formula	system	theory	remark	result
bare TiN(100)	reaction RuO4 → RuO3* + O* at a full inhibitor layer of 1-hexyne (bound by BuCCH → C6H9* + ½ H2; 5.6 per nm²), 1.78 nm² cell, gas at 10 Pa	transition-state theory on optB88-vdW//r²SCAN+rVV10	not checked against measurements; a surface atom is drawn up, over an unknown barrier; from a constrained structure, not a true saddle; its electronic state is in doubt; the adsorbed precursor is ionized, so this holds only at about one per cell; the inhibitors move aside, over an unknown barrier; the top may be a constrained point on the way into the layer; the top of the way in, as none of the reaction's own was located; with estimated vibrations	base-10 logarithm of the unimolecular rate constant from the adsorbed state in s⁻¹ at 250 °C 8.6
a-HfO$_2$ with a surface OH coverage of 6.7 per nm²	reaction O-H* + CoCp2 → O-Co(C5H5)* + CpH (CoCp2 = bis(cyclopentadienyl)cobalt), 1.19 nm² cell	optB88-vdW//r²SCAN+rVV10	not checked against measurements; one patch of a glass that a learned potential made	reaction energy from the separated reactants to the adsorbed products -0.59 eV
(0001)-oriented Ru with a (2×2) superstructure of hcp-bound O (one O per four surface Ru atoms)	tetrakis(dimethylamido)hafnium adsorbed on a full inhibitor layer of (dimethylamino)trimethylsilane (bound by SiMe3(NMe2) → SiC3H9* + C2H6N*; 1.1 per nm²), 1.76 nm² cell	rev-vdW-DF2//r²SCAN+rVV10	not checked against measurements	molecular ΔE$_{ads}$ (negative for binding) -0.85 eV
amorphous Al2O3 with 7.2 F per nm²	reaction F* + HfCl4 → Cl* + HfFCl3 at a full inhibitor layer of (dimethylamino)trimethylsilane (bound by SiMe3(NMe2) → SiMe3(NMe2)*; 0.9 per nm²), 1.11 nm² cell	ωB97M-V//r²SCAN+rVV10	not checked against measurements; one patch of a glass that a learned potential made; the slab has a lower form	reaction energy from the separated reactants to the adsorbed products -1.55 eV; E(separated products) − E(separated reactants) -0.04 eV